Calculated properties

DFT (LDA) predicts that the (100) surface of As3 B5 Sb2 (No. 5) (3.9 Å thick layer) (remark: doubtful: it includes the strain energy of another functional's geometry) has a surface energy of 1.69 J/m². HSE03 gives Bi1 F4 Li1 (No. 88) a calculated band gap of 6.02 eV. DFT-PBEsol predicts that a neutral germanium antisite on the aluminum site in Al1 Co6 Ge1 (No. 123) (32-atom supercell) has a mean outward shift of the defect site's first shell of neighbours of -0.034 Å and a largest shift of a host atom of 0.053 Å. DFT (LDA) gives substitutional sulfur on the oxygen site (site 2 of 4) in O7 P2 V1 (No. 1) (1 in every 28 substituted) a calculated gap between filled and empty levels of 1.078 eV. DFT (r2SCAN) gives the (010) surface of Au9 Sn1 (No. 12) (8.3 Å thick layer) a surface energy of 0.92 J/m². DFT (r2SCAN) predicts that substitutional bismuth on the barium site in Ba2 La1 O6 Ta1 (No. 148) (1 in every 6 substituted) has a substitution energy of 6.10 eV. SG4 gives the (010) surface of As1 B3 N1 P1 (No. 8) (5.9 Å thick layer) an ionization potential of 5.51 eV. GW (G0W0 from PBE) predicts that the (0001) surface of trigonal Na3InCl6 (No. 163) (6.2 Å thick layer) has a calculated smallest direct gap of 7.609 eV. hybrid DFT (HSE06) gives SrSnS3 (Cmcm) a lattice constant a of 3.806 Å, a lattice constant b of 12.71 Å and a lattice constant c of 9.490 Å. DFT-PBEsol gives the (10-10) surface of Al3 Ge2 Mn1 Y3 (No. 189) (6.0 Å thick layer) (remark: not the ground state) a work function of 3.34 eV. SOGGA predicts that the (001) surface of Rh2Sn (Pnma) (4.0 Å film) has a work function of 4.57 eV. r2SCAN+rVV10 predicts that Al1 Mn5 Ta4 (No. 123) (remark: doubtful: the cell may not be fully relaxed) has a density of states within about 0.4 eV of the Fermi level of 0.498 states/eV per atom, a spin polarisation near the Fermi level of -27.10 % and a largest spin moment on one atom of 2.283 μB. DFT-PBEsol gives substitutional tin on the iron site in Fe1 Na1 O2 (No. 7) (1 in every 8 substituted) (remark: doubtful: it relaxed to a cell whose proportions differ from the given one's by over 8%) a calculated widest gap near the Fermi level of 0.882 eV and a calculated gap between filled and empty levels of 0.249 eV. DFT-PBEsol predicts that substitutional gallium on the silicon site in Cu7 Si1 (No. 225) (1 in every 4 substituted) has a substitution energy of 0.04 eV. hybrid DFT (HSE06) predicts that the (110) surface of Ag1 Au1 Hf1 (No. 123) (5.0 Å thick layer) (remark: doubtful: it includes the strain energy of another functional's geometry) has a surface energy of 1.21 J/m². hybrid DFT (HSE06) gives AlSb (P42/mnm) a lattice constant a of 7.521 Å, a lattice constant c of 4.373 Å, a density of 3.995 g/cm³, a mean distance to the nearest neighbour of 2.659 Å and a mean distance from Sb to its 4 nearest neighbours of 2.675 Å. In experiments on AlSb (F-43m), the density is 4.26 g/cm³ (300 K).